First-principles data

formula, space group, method, remark, hole mass (harmonic mean over directions) [m_e]
GeSnSSe, No. 25, r2SCAN+rVV10, doubtful, 0.166